Relaxed structures from a DFT study of the reaction O-H* + Hf(NEtMe)4 → O-Hf(NEtMe)3* + HNEtMe (first ligand exchange) on hydroxylated monoclinic HfO2(-111), with 2.3 terminal OH, 2.3 bridging OH and 2.3 H2O per nm²

They can include metastable forms, forms that only their symmetry keeps from distorting, and reference structures, such as a clean host or a free molecule. Many lattices were held, and may come from another functional. Learned potentials proposed many of the starting structures, and made any amorphous part.

A slab (9 C, 47 H, 37 Hf, 3 N and 84 O atoms), relaxed in r2SCAN+rVV10 with the first 54 atoms held:
180
Lattice="11.8704 0 0 -4.9449 11.0328 0 0 0 30" pbc="T T F"
H 5.781 0.335 6.001
H 0.175 4.016 6.002
H 6.437 7.677 6
H 2.74 1.61 6.149
H 3.403 8.965 6.148
O 3.085 2.509 6.249
H 2.27 3.106 6.204
H 9.008 5.277 6.155
O -2.521 6.178 6.25
H 8.532 6.772 6.205
O 3.746 9.864 6.249
H 2.931 10.461 6.204
O 6.57 0.337 6.549
O 7.226 7.679 6.548
O 0.965 4.016 6.55
H 7.351 2.435 6.778
H 1.745 6.111 6.779
H -3.86 9.795 6.774
O 7.866 3.129 7.224
O 2.26 6.805 7.224
O -3.345 10.486 7.223
O 10.631 0.476 7.784
O 5.026 4.154 7.785
O -0.58 7.831 7.784
O 4.208 0.469 7.934
O -1.397 4.146 7.936
O 4.867 7.824 7.936
Hf 9.511 2.274 8.338
Hf 3.906 5.952 8.338
Hf -1.699 9.63 8.337
Hf 3.778 2.548 8.42
Hf -1.828 6.225 8.42
Hf 4.438 9.903 8.42
O 8.237 0.675 8.487
O 2.632 4.353 8.487
O -2.974 8.031 8.483
Hf 6.253 0.119 8.598
O 1.75 1.951 8.561
Hf 0.649 3.796 8.599
O 8.016 5.629 8.565
Hf 6.913 7.473 8.598
O 2.41 9.307 8.561
Hf 0.501 0.396 8.9
Hf 6.766 4.074 8.9
Hf 1.161 7.751 8.899
O 5.815 2.093 9.199
O 0.21 5.771 9.199
O 6.476 9.449 9.198
O -0.583 2.231 9.48
O 5.682 5.909 9.48
O 0.077 9.586 9.479
O 8.479 3.11 9.806
O 2.873 6.789 9.806
O -2.731 10.466 9.805
O -1.864 6.532 10.45
O 3.748 2.851 10.456
O 4.399 10.213 10.459
O 6.619 0.18 10.845
O 1.015 3.838 10.837
O 7.277 7.519 10.829
O 0.204 0.29 11.022
O 6.472 3.961 11.025
O 0.864 7.66 11.026
Hf -0.14 5.676 11.348
Hf 6.121 9.354 11.349
Hf 5.464 1.994 11.359
O 4.201 0.409 11.574
Hf -0.271 2.294 11.603
O -1.405 4.092 11.586
Hf 6.002 5.971 11.607
O 4.865 7.773 11.588
Hf 0.391 9.671 11.661
O 9.634 1.691 11.813
Hf 8.507 3.486 11.811
O 4.046 5.361 11.826
Hf 2.9 7.18 11.8
O -1.554 9.037 11.848
Hf -2.69 10.836 11.816
Hf 8.387 0.105 12.044
Hf 2.797 3.775 12.028
Hf -2.82 7.448 12.025
O 1.771 1.803 12.376
O 8.037 5.482 12.382
O 2.423 9.186 12.379
O 1.631 5.625 12.544
O 7.219 1.933 12.626
O -3.975 9.287 12.56
O -1.108 6.584 12.921
O 5.168 10.291 12.93
O 4.516 2.863 12.952
O -0.255 2.647 13.611
O 6.03 6.339 13.606
O 0.449 10.119 13.692
O 8.838 3.553 13.944
O 3.227 7.255 13.912
O -2.367 10.882 13.959
O 2.422 3.715 14.148
O 8.051 0.024 14.211
O -3.176 7.342 14.163
Hf 1.484 1.71 14.473
Hf 7.736 5.39 14.517
Hf 2.141 9.074 14.509
Hf 1.977 5.673 14.743
O 0.252 0.145 14.85
Hf 7.63 1.993 14.815
O 6.475 3.813 14.763
O 0.878 7.489 14.766
O 6.273 8.785 14.843
Hf -3.604 9.316 14.752
O 0 5.092 14.879
Hf -1.143 6.901 14.949
Hf 4.461 3.332 14.98
Hf 5.153 10.58 14.958
Hf -1.262 3.518 15.086
Hf 4.997 7.211 15.062
Hf -0.645 10.851 15.283
O 3.265 1.683 15.447
O 4.015 5.356 15.415
O 5.724 1.425 15.486
O 9.641 1.627 15.478
O -1.588 8.951 15.457
O 9.486 5.305 15.624
O 3.905 8.984 15.62
O 0.411 2.672 16.172
O 6.642 6.357 16.161
O 1.108 9.829 16.171
H 0.921 3.405 16.569
H 7.162 7.076 16.577
O 1.671 5.358 16.802
O -3.975 8.921 16.791
O 7.558 2.359 16.951
H 1.506 10.155 17.002
O 4.749 3.345 17.083
H 0.383 6.273 17.143
O -0.429 6.878 17.107
H 6.718 9.901 17.123
O 5.937 10.556 17.113
H 8.495 0.101 17.231
H 11.285 0.4 17.2
H -0.08 7.776 17.214
H 2.474 5.356 17.334
H 1.931 0.305 17.387
H 8.401 2.251 17.403
H 4.982 4.214 17.426
H -3.194 8.915 17.354
N 4.045 0.15 17.642
H 2.762 1.818 17.641
Hf 5.767 1.624 17.834
C 2.734 0.782 17.977
H -1.617 9.218 18.065
H 0.128 9.419 18.18
H 3.56 9.734 18.285
C 3.394 10.822 18.262
C -0.82 9.911 18.37
N 7.011 0.162 18.704
H 9.142 0.243 18.862
H 3.523 3.276 19.166
C 2.324 0.735 19.445
H 7.889 3.971 19.545
H -0.899 10.038 19.452
H 1.488 1.424 19.599
N 5.487 2.624 19.622
H 8.295 2.247 19.655
H 1.534 9.476 19.819
H -2.951 10.776 19.762
C 4.315 3.444 19.897
H 4.556 4.523 19.89
C 1.759 10.545 19.984
H 3.144 1.049 20.098
C 7.884 3.098 20.205
H 0.844 10.995 20.385
C 6.473 2.806 20.695
H 3.722 9.998 20.773
H 3.896 3.223 20.89
H 8.55 3.299 21.05
C 2.858 10.609 21.045
H 8.153 0.595 21.219
H 6.157 3.656 21.315
H 6.484 1.939 21.372
H 2.466 10.22 21.989

A slab (9 C, 47 H, 37 Hf, 3 N and 84 O atoms), relaxed in r2SCAN+rVV10 with the first 54 atoms held:
180
Lattice="11.8704 0 0 -4.9449 11.0328 0 0 0 30" pbc="T T F"
H 5.781 0.335 6.001
H 0.175 4.016 6.002
H 6.436 7.677 6
H 2.74 1.61 6.149
H 3.403 8.965 6.148
O 3.085 2.509 6.249
H 2.27 3.106 6.204
H 9.008 5.277 6.155
H 8.532 6.772 6.205
O 3.746 9.864 6.249
H 2.931 10.46 6.204
O -2.521 6.178 6.25
O 6.57 0.337 6.549
O 7.226 7.679 6.548
O 0.965 4.016 6.55
H 7.351 2.435 6.778
H 1.745 6.111 6.779
H -3.86 9.795 6.774
O 7.866 3.129 7.224
O 2.26 6.805 7.224
O -3.345 10.486 7.223
O 10.631 0.476 7.784
O 5.025 4.154 7.785
O -0.58 7.831 7.784
O 4.208 0.469 7.934
O -1.397 4.146 7.936
O 4.867 7.824 7.936
Hf 9.511 2.274 8.338
Hf 3.906 5.952 8.338
Hf -1.699 9.63 8.337
Hf 3.778 2.548 8.42
Hf -1.828 6.225 8.42
Hf 4.438 9.903 8.42
O 8.237 0.675 8.486
O 2.632 4.353 8.487
O -2.974 8.031 8.483
Hf 6.253 0.118 8.598
O 1.75 1.951 8.561
Hf 0.649 3.796 8.598
O 8.016 5.628 8.565
Hf 6.913 7.473 8.598
O 2.41 9.307 8.561
Hf 0.501 0.396 8.899
Hf 6.766 4.074 8.9
Hf 1.161 7.751 8.899
O 5.815 2.093 9.198
O 0.21 5.771 9.199
O 6.476 9.449 9.198
O -0.583 2.231 9.48
O 5.682 5.909 9.48
O 0.077 9.586 9.479
O 8.479 3.11 9.806
O 2.873 6.789 9.806
O -2.731 10.466 9.805
O 3.738 2.859 10.46
O -1.868 6.539 10.459
O 4.401 10.193 10.457
O 6.622 0.153 10.83
O 1.014 3.85 10.841
O 7.276 7.518 10.843
O 0.211 0.296 11.025
O 6.468 3.97 11.019
O 0.87 7.646 11.026
Hf 5.464 1.991 11.342
Hf -0.163 5.685 11.384
Hf 6.131 9.347 11.352
O 4.21 0.414 11.584
Hf -0.265 2.305 11.609
O -1.409 4.084 11.573
Hf 6.005 5.975 11.607
O 4.865 7.772 11.635
Hf 0.399 9.642 11.614
O 9.647 1.682 11.819
Hf 8.507 3.485 11.805
O 4.037 5.363 11.812
Hf 2.9 7.15 11.822
O -1.557 9.046 11.83
Hf -2.695 10.852 11.803
Hf 8.391 0.098 12.031
Hf 2.778 3.79 12.048
Hf -2.787 7.439 12.067
O 1.77 1.835 12.391
O 8.022 5.484 12.4
O 2.441 9.144 12.415
O 7.225 1.932 12.56
O 1.613 5.618 12.596
O -3.963 9.291 12.566
O 4.508 2.911 12.928
O 5.176 10.295 12.923
O -1.123 6.556 12.961
O -0.219 2.712 13.622
O 5.984 6.294 13.627
O 0.438 10.015 13.617
O 8.831 3.52 13.911
O -2.375 10.951 13.906
O 3.214 7.185 14.003
O 8.044 0.007 14.175
O 2.491 3.732 14.237
O -3.183 7.349 14.229
Hf 1.483 1.731 14.514
Hf 7.741 5.377 14.521
Hf 2.127 9.065 14.543
Hf -3.586 9.361 14.748
O 0.244 0.16 14.81
Hf 7.612 1.975 14.783
O 6.28 8.822 14.836
O 5.626 1.412 14.88
Hf 4.519 3.141 14.944
O 6.505 3.807 14.877
Hf 1.888 5.686 14.855
O 0.85 7.527 14.926
Hf 5.132 10.622 14.944
O -0.017 5.117 15.028
Hf -1.288 3.501 15.099
Hf 5.058 7.293 15.057
Hf -0.614 10.851 15.083
Hf -1.182 6.949 15.158
O -1.577 9.055 15.379
O 9.63 1.625 15.469
O 3.224 1.606 15.623
O 9.433 5.202 15.636
O 4.173 5.294 15.578
O 3.905 9.025 15.623
O 0.335 2.574 16.168
O 6.677 6.436 16.157
O 1.075 10.069 16.169
H 4.046 5.244 16.538
H 7.221 7.157 16.539
H 1.58 10.788 16.592
O 7.287 1.741 16.84
O -3.911 9.031 16.788
O 2.003 5.598 16.879
H 0.727 2.965 16.986
H 11.223 0.494 17.13
O 5.884 10.638 17.113
H 5.962 2.646 17.239
O 5.05 3.067 17.168
O -1.264 7.078 17.161
H 6.673 10.011 17.162
H -3.095 8.849 17.275
H 8.099 1.723 17.356
H -1.554 6.287 17.623
H 4.93 3.813 17.806
H -1.303 4.11 17.976
H 3.947 6.95 18.045
H 1.505 1.185 18.131
H 2.949 2.168 18.323
H 5.628 6.492 18.392
H 0.525 7.836 18.579
Hf 2.096 5.013 18.686
C 1.971 1.954 18.768
N 1.144 3.158 18.83
C 4.602 6.462 18.782
H -0.539 1.913 18.88
C -1.196 3.95 19.057
N 4.169 5.08 19.051
C -0.186 2.85 19.343
H 9.69 3.69 19.454
H -0.886 4.903 19.499
C 0.682 7.694 19.649
H 4.561 7.083 19.69
H 2.133 1.506 19.76
H 4.656 2.431 19.822
H 6.026 4.528 19.877
N 1.283 6.397 19.9
H 1.324 8.504 20.034
H -0.303 7.794 20.126
C 4.96 4.554 20.162
H -0.152 2.646 20.428
C 4.525 3.173 20.612
H 3.47 3.164 20.911
H 4.902 5.251 21.017
C 1.615 6.145 21.296
H 2.249 5.239 21.354
H 5.114 2.856 21.477
H 2.24 6.966 21.69
H -0.187 5.086 21.873
C 0.41 5.939 22.208
H -0.233 6.822 22.215
H 0.732 5.752 23.237
